Computed values

Compound	System	Method	Remark	Result
H-terminated Si(110) (one H per surface Si atom)	etch step (*Si)(*SiH)2SiH + F2(g) → (*SiH)2SiHF + *SiF (F2 breaking the Si-Si back bond), simulation box with 1.25 nm² in-plane area	r2SCAN+rVV10	-	zero-point energy difference, product minus isolated reactants 0.08 eV
bare Ru(0001)	etch step XeF2(g) → F (on 3 Ru) + XeF (on 2 Ru) (XeF2 breaking its Xe-F bond), 1.01 nm² cell	r2SCAN+rVV10	-	difference in zero-point vibrational energy between the product and the separated reactants -0.01 eV
HfO$_2$ (amorphous)	reaction Hf-O + H2 → Hf-H + H-O of one molecule with one Hf-O bond, attack at the Hf of one HfO5 unit, on a typical 2 Å bond whose leaving O is shared by 4 Hf at 102°, 108° and 123° to it	r2SCAN+rVV10	a learned potential made the glass; other bonds change too; the attacked bond doesn't fully break	ZPE correction to ΔE$_{rxn}$ (relative to the separated gas molecule and glass) 0.29 eV
Si(001)-(2×1):H surface, apart from the reacting sites	reaction SiH2CH3* + H* → SiH2* + CH4(g) (elimination from an adsorbed fragment; the group's CH3 leaves with the other site's H) at the two atoms of one dimer (Ge-SiH2CH3 and Ge-H), slab model with a 2.36 nm² lateral cell	r2SCAN+rVV10	the path's product lies well above the lowest	zero-point vibrational energy (ZPVE) correction to the reaction energy for forming the separated products 0.00 eV
(110) surface of tantalum carrying 0.8 Cl per nm² on the terrace	etch step *TaCl4 + *Cl → TaCl5(g) (the Ta is an adatom, and takes Cl from the terrace), periodic surface cell, 1.23 nm² in area	r2SCAN+rVV10	the initial surface has a lower form	zero-point energy correction to the reaction energy, products separated -0.01 eV
(0001)-oriented α-quartz (SiO$_2$) with 9.7 × 10¹⁴ geminal surface hydroxyls per cm²	etch step (*O)2SiF2 + Cl2(g) → (*O)SiClF2 + *OCl (Cl2 breaking the Si-O back bond), simulation box with 1.44 nm² in-plane area	r2SCAN+rVV10	a ligand bridges two atoms, which the equation doesn't show	zero-point energy difference, product minus isolated reactants 0.02 eV
Al$_2$O$_3$ (amorphous)	reaction Al-O + HBr → Al-Br + H-O of one molecule with one Al-O bond, attack at the Al of one AlO4 unit, 1.74 Å bond taken as typical, leaving O shared by 3 Al at 114° and 116° to this bond	r2SCAN+rVV10	a learned potential made the glass; other bonds change too; the attacked bond doesn't fully break	ZPE correction to ΔE$_{rxn}$ (relative to the separated gas molecule and glass) 0.18 eV